DFT results

aqueous-phase oxidation of Ge(SiH$_{3}$)(OH)F-SiH$_{3}$ (a model cluster for SiGe) with H$_{2}$O$_{2}$ at the Ge-Si bond, 1 M etchant, +3 explicit H2O, multi-step oxidation by ωB97M-V/C-PCM//B3LYP-D4 (remark: this method missed its lab check; in ωB97M-V/SMD it lies below a neighboring minimum, so is no barrier from that side) -> G$_{rel}$ of the second TS (Ge–Si bond rupture with 2 H transfers, 25 °C, isolated reactants = 0) 62.1 kJ/mol
cleavage of hydrogen from surface-bound CH$_{3}$NCH$_{2}$, with CH$_{3}$NCH and H both staying adsorbed, on Ni$_{2}$Al$_{3}$(10-11) terminated by aluminum by optB88-vdW//rev-vdW-DF2 (remark: the same calculation in rev-vdW-DF2 missed its lab check) -> activation barrier relative to the adsorbed reactant 0.68 eV, transition-state energy referenced to the vapor-phase reactant -1.91 eV
C at an interstitial site near the interface between (0001)-oriented 4H-SiC and its Al$_{2}$O$_{3}$ overlayer, 4.0 Å into the amorphous Al2O3 from interface 2, the C face, (000-1), of 4H-SiC against Al2O3, bonded to 1 Al + 2 O at charge +2, bonded to 5 Al at charge -4, Fermi level at the VBM of 4H-SiC, against graphite by DFT-HSE06 (remark: one site in one model; not converged with the cell's size; not checked against measurements) -> formation energy (q = +2) 1.40 eV, formation energy (q = +1) 2.48 eV
OH⁻-mediated Ge–O cleavage of Ge(OH)F$_{2}$-OSiH$_{3}$, a cluster model of oxidized SiGe, in aqueous solution, explicit solvation by 3 further H2O, 1 mol dm⁻³ etchant, by an associative mechanism by PBE0-D3(BJ)/SMD//B3LYP-D4 (remark: this method missed its lab check) -> maximum Gibbs energy rise from the reactants or any minimum to a later transition state at 25 °C 54.2 kJ/mol, per-bond log10 TST rate (rate in s⁻¹) for 1 M etchant at T = 25 °C 3.3
gaseous Y(NH2)(OEt)2, name: amidodiethoxoyttrium by ωB97M-V without VV10//ωB97X-D3(BJ) (remark: not checked against measurements) -> mean electronic polarisability at zero frequency 16.4 Å³
Zn2SnO4 (P4122), Al on Sn's site, in the growth that favours it most, with chemical potentials relative to the elements of -6.85 eV for Al and -3.41 eV for Sn by r2SCAN with HSE06 band edges (remark: not checked against measurements) -> formation energy at the VBM for charge state +1 1.29 eV, formation energy at the VBM for charge state 0 1.82 eV, formation energy at the VBM for charge state -1 3.08 eV, ΔH$_{f}$ (E$_{F}$ = E$_{VBM}$ + E$_{g}$/2) 1.44 eV
NH$_{3}$* + Cl* → NH$_{2}$* + HCl* step on the (101) facet of θ-phase CuAl$_{2}$ with Al/Cu termination by RPBE//rev-vdW-DF2 (remark: not checked against measurements) -> Δ$_{r}$E for separately adsorbed species 1.18 eV
clean Cu(111) + 9.1 O/nm², recoil ejection of O from the surface, T = 0 K, cell area A = 0.66 nm², E$_{recoil}$ = 7.426 eV, outward and ⊥ surface, O bound to 4 substrate Cu atoms, height −1.45 Å relative to the topmost atom, single trajectory by r2SCAN molecular dynamics -> spin moment inside the atomic spheres of the oxygen at 57.93 fs 1.33 Bohr magnetons, spin moment inside the atomic spheres of the oxygen at 70.76 fs 1.39 Bohr magnetons, spin moment inside the atomic spheres of the oxygen at 86.72 fs 1.42 Bohr magnetons
reaction Co(CH3CH(CH2)NC(CH3)NCH(CH3)CH3)(iPr-amd)* → Co(iPr-amd)* + CH3CH(CH2)NC(CH3)NCH(CH3)CH3* on Co(0001), iPr-amd: N,N'-diisopropylacetamidinate by RPBE//rev-vdW-DF2 (remark: the barrier may be far too high, as the path may not begin at the reactant's lowest pose; the top lies below the separated reactants or products) -> activation barrier relative to the adsorbed reactant -0.33 eV
tungsten silicide (WSi$_{2}$) (I4/mmm), W-site Sb by RPBE on r2SCAN geometries (remark: not checked against measurements; may not be converged with the cell's size) -> dissolution energy of Sb with elemental bulk Sb and W as reference states 6.67 eV
gaseous SbMe2(OSiMe3), name: dimethyl(trimethylsiloxo)antimony by B2GP-PLYP-D3(BJ)//ωB97X-D3(BJ) (remark: not checked against measurements) -> first vertical ionization energy 8.46 eV, adiabatic ionization potential 7.96 eV
θ-Al2O3 (C2/m), Cr migration by the interstitial mechanism, path: the lowest for long-range travel along one line, charge 0 by DFT-HSE06 (remark: not checked against measurements) -> migration energy 0.12 eV
CaF$_{2}$(111), ligand transfer F* + TiCl4 → Cl* + TiFCl3, which hands Cl to a top Ca atom (originally bonded to 7 F), simulation cell with a 1.52 nm² cross-section parallel to the surface by ωB97M-V//r2SCAN+rVV10 (remark: r2SCAN+rVV10 missed its lab check on barriers; a higher saddle may lie on the way) -> activation energy from the adsorbed state 0.63 eV, transition-state energy relative to the separated reactants -0.45 eV, reverse activation barrier relative to the adsorbed products 1.05 eV
diamond cubic Si (Fd-3m), Ga on Si's site next to S on Si's site, charge 0, spin 1/2, about C3v symmetry, nucleus: Si with 4 Si at 2.35 to 2.36 Å, 3.86 Å from the atom with the most spin, mean of 3 alike by r2SCAN on HSE06 geometries (remark: probably depends on the cell's size) -> net spin within the atom's Voronoi cell 0.009 electrons
excess hydrogen atom in a-Ta$_{50}$Si$_{20}$N$_{30}$, mean across simulation boxes, uncorrected for zero-point motion by RPBE on rescaled r2SCAN geometries (remark: not checked against measurements; a learned potential made the glass) -> energy of solution per solute atom at the most favorable site with respect to gas-phase H$_{2}$ -0.03 eV
fluorinated m-HfO$_{2}$(-111) at a coverage of 18.3 F atoms nm⁻², surface Hf atom (bonded to 3 O, 4 F and H; 2.2 Å below the adsorbate-free surface's top heavy atom) beside intact adsorbed trisilylamine, 0.76 nm⁻² coverage by HSE06 ΔSCF on r2SCAN+rVV10 geometries (remark: its lab check passed, but had no case like this; the surface is metastable, as it has a lower form; its calibration, in a metal, may not carry over; a bond of the surface opens; less sure, as electrons probably drifted into a level that the hole pulls down; less sure for a transition metal in a compound) -> Hf 4f7/2 core ionization energy (relative to the vacuum level of the surface with no adsorbate, calibrated using one experimental peak) 24.72 eV
freestanding Hf$_{0.5}$Zr$_{0.5}$O$_{2}$ membrane with (111) faces and 6 cation layers, derived from the polar oIII polymorph (Pca2_1), polar axis c, Hf and Zr in alternate planes, with 1 × (OH⁻ added on the positive face and H⁺ added on the negative face), doped with 1 Si for Hf per 45 Å² cell, dopants in the middle layers by PBEsol on r2SCAN+rVV10 geometries (remark: not checked against measurements; sensitive to the arrangement of H; its sign can depend on which middle layer the dopants took) -> doping-induced shift of the vacuum level at the positive polar face relative to that at the negative polar face 0.31 eV
TaN (P-6m2), free-standing 3.05 nm thick (10-10) film, 24 atomic layers, unlike faces with the top one Ta-terminated, 300 K, current along [1-210] by PBEsol + non-self-consistent spin-orbit coupling on rescaled r2SCAN geometries (remark: not checked against measurements) -> ballistic-limit G/W (chemical potential shift Δμ = -0.2 eV) 13.8 G₀/nm, ballistic-limit G/W (chemical potential shift Δμ = -0.1 eV) 12.3 G₀/nm, ballistic-limit G/W (chemical potential shift Δμ = +0.1 eV) 8.05 G₀/nm, ballistic-limit G/W (chemical potential shift Δμ = +0.2 eV) 7.35 G₀/nm
reaction RuO(dmbd)* → Ru(dmbd)* + O* on Ru(10-11), dmbd: 2,3-dimethylbutadiene by harmonic transition-state theory on optB88-vdW//rev-vdW-DF2 (remark: the same calculation in rev-vdW-DF2 missed its lab check on barriers) -> log₁₀ of the forward rate constant k$_{f}$ (s⁻¹) at 200 °C 12.4, log₁₀ of the forward rate constant k$_{f}$ (s⁻¹) at 300 °C 12.5, log₁₀ of the forward rate constant k$_{f}$ (s⁻¹) at 400 °C 12.5, common logarithm of the rate constant of the back reaction in s⁻¹ per site, at 300 °C and unit coverages 9.7
CCHC* dissociation into CHC* and C* on Rh(111) with 4.0 preadsorbed C atoms per nm², 1.01 nm² of surface per periodic cell by RPBE//rev-vdW-DF2 (remark: the layer rearranges into a higher form than its reference, and a lower one may exist) -> activation barrier relative to the adsorbed reactant 1.49 eV, reverse activation energy relative to the separately adsorbed products 0.84 eV, TS energy shift, covered minus clean surface, gas-referenced 0.83 eV
ZrSi2 (Cmcm), Bi on Si's site, the lowest of the inequivalent sites by DFT-r2SCAN -> Bader charge on Bi -0.42 e, local magnetic moment on Bi 0 Bohr magnetons, relaxation volume ΔV$_{rel}$ 14.1 Å³, minimum Bi-Si distance 2.78 Å, minimum Bi-Zr distance 2.91 Å
SiH3CH3 adsorbed on Si-terminated tetragonal MoSi2(112) precovered with 1.8 C6H6 per nm², 1.65 nm² cell by r2SCAN+rVV10//rev-vdW-DF2 (remark: the same calculation in rev-vdW-DF2 missed its lab check on clean surfaces; the clean surface's cell may differ in width) -> change in E$_{ads}$ with respect to the pristine surface (positive = less strongly bound) -0.09 eV
amorphous phase of In-Ga-Zn-O with 4:2:3 cation stoichiometry, Zn atom (bonded to 5 O; 2.59 Å from the defect) at an O vacancy with one H 3.5 Å away (charge -1; as H on metal; the missing O was bonded to 3 In and 1 Zn; the metals nearest to the vacant site are In at 1.9 Å, In at 2.2 Å, In at 2.2 Å, In at 2.4 Å and Zn at 2.9 Å) by DFT-r2SCAN (remark: such values missed their lab check; a learned potential made the glass; it may ionize in a larger cell; metals trap two of the electrons, and in HSE06 such forms are almost never as stable as charge +1) -> QCC C_Q for Zn-67 14.1 MHz, EFG tensor asymmetry 0.68
amorphous phase of In-Ga-Zn-O with 1:1:2 cation stoichiometry, Zn atom (bonded to 4 O; 2.60 Å from the defect) at an O vacancy (charge +2; the missing O was bonded to 4 Zn; nearest metals Zn at 2.2 Å, Zn at 2.5 Å, Zn at 2.6 Å, Ga at 3.3 Å and Ga at 3.6 Å) by DFT-r2SCAN (remark: such values missed their lab check; a learned potential made the glass) -> QCC C_Q for Zn-67 27.7 MHz, EFG tensor asymmetry 0.86